DFT results

r2SCAN gives Dy2Rh3Si5 [C2/c] a dNN(Rh–Si) of 2.35 Å and a dNN(Dy–Si) of 2.97 Å.
r2SCAN gives Ti4Mn3Ga [Pmmm] a volume-normalised absorption cross-section of a small spherical particle in water over 400–700 nm of 12 μm²/μm³ and a volume-normalised absorption cross-section of a small spherical particle in water over 700–1350 nm of 5.8 μm²/μm³.
r2SCAN+rVV10 gives RbYHgBr6 (rubidium yttrium mercury bromide) [P-31c, trigonal] an atomic volume of 36.6 Å3/atom.
r2SCAN gives Ca6CuGa5 [Cmmm] an orbital-resolved DOS at EF for Ca 3d (eV⁻¹ per Ca atom) of 0.40, an orbital-resolved DOS at EF for Cu 3d (eV⁻¹ per Cu atom) of 0.089, an orbital-resolved DOS at EF for Ga 4s (eV⁻¹ per Ga atom) of 0.046 and an orbital-resolved DOS at EF for Ga 4p (eV⁻¹ per Ga atom) of 0.67.
r2SCAN predicts that BaPt4Zn9 [I4/mcm] has an atomic volume of 16.5 Å3/atom.
r2SCAN gives Ba2In3Ga intermetallic [Cm, monoclinic] a volume-normalised absorption cross-section of a small spherical particle in water over 400–700 nm of 12 μm²/μm³ and a volume-normalised absorption cross-section of a small spherical particle in water over 700–1350 nm of 3.4 μm²/μm³.
r2SCAN+rVV10 predicts that C18H19BrO2 [P21] has a dNN(C–H) of 1.08 Å, a dNN(C–O) of 1.21 Å, a dNN(C–C) of 1.34 Å and a dNN(C–Br) of 1.96 Å.
r2SCAN+rVV10 predicts that C28H28N4O2S2 [P-1] has an absolute value of the nuclear quadrupole coupling constant of sulfur of 34.2 MHz and a frequency of the uppermost S NQR line of 18.7 MHz.